{"formula": "gaseous P(NHMe)3", "case": "name: tris(methylamino)phosphine", "xc": "ωB97X-D3(BJ)", "shortest P–N bond length (central atom to ligand) [Å]": 1.692, "longest P–N distance from the central atom to a ligand [Å]": 1.726, "smallest nitrogen–phosphorus–nitrogen angle [deg]": 94, "largest N–P–N bond angle [deg]": 109}